Simulation summary

We ran r²SCAN+U on a NaMnF₄(001) slab [P2₁/c, No. 14] (terminated by F over F and NaMn) and found that its surface energy per unit area is 0.4 J/m2.
We ran r²SCAN on an InSiO₃(101̄0) slab [P3̄1m, No. 162] (terminated by 2 O over Si) and found that its surface energy per unit area is 1.0 J/m2.
We ran r²SCAN on a ZrCuSiP(112) slab [P4/nmm, No. 129] (terminated by P over Zr) and found that its surface energy per unit area is 1.6 J/m2.
In the lab, ZrO2 (phase not stated) shows a mean surface energy of 0.6 J/m². When a zirconia(110) slab [Pca2₁, No. 29] (terminated by 2 O over O) is calculated with r²SCAN, the surface energy per unit area is 1.7 J/m2.
We ran r²SCAN on a Ho₂AlSi₂(001) slab [Immm, No. 71] (terminated by Ho over AlSi₂) and found that its surface energy per unit area is 2.0 J/m2.
When the (10-1) surface of Hf6C5N [C2/m] (ending in Hf6C5N over Hf6C5N) is calculated with r²SCAN, the surface energy per unit area is 1.8 J/m2.
We ran r²SCAN+U+rVV10 on a (101̄)-oriented surface of cesium hexachlorotungstate(V) [C2/c, No. 15] (terminated by Cl over Cl and Cl) and found that its surface energy per unit area is 0.2 J/m2.
We ran r²SCAN on a RbNaO(100) slab [P4/nmm, No. 129] (terminated by half a plane of RbNaO over RbNaO) and found that its surface energy per unit area is 0.5 J/m2.
We ran r²SCAN on a Nb₃AsTe₃(112̄0) slab [P6₃/m, No. 176] (terminated by Te over NbTe₂, Nb and Nb) and found that its surface energy per unit area is 0.9 J/m2.
We ran r²SCAN on a chromium germanium carbide MAX phase(0001) slab (terminated by half a plane of Ge over Cr) and found that its surface energy per unit area is 2.0 J/m2.
We ran r²SCAN+rVV10 on a RbBaTaS₄(100) slab [Pnma, No. 62] (terminated by S (out of BaS) over Ba) and found that its surface energy per unit area is 0.5 J/m2.
We ran r²SCAN on a NbNiP₂(001) slab [Pnma, No. 62] (terminated by P over Ni) and found that its surface energy per unit area is 1.5 J/m2.
When a CaAl₂Ge₂O₈(101̄1) slab [P3̄, No. 147] (terminated by O over Al) is calculated with r²SCAN, the surface energy per unit area is 0.9 J/m2.
When a U₂SbN₂(101) slab [I4/mmm, No. 139] (terminated by U over N) is calculated with r²SCAN, the surface energy per unit area is 1.2 J/m2.
We ran r²SCAN on a SmCoIn₅(100) slab [P4/mmm, No. 123] (terminated by half a plane of In over SmCoIn₂) and found that its surface energy per unit area is 1.1 J/m2.
We ran r²SCAN+rVV10 on a Bi₃ScSe₆(100) slab [P2₁/m, No. 11] (terminated by Bi over Se) and found that its surface energy per unit area is 0.5 J/m2.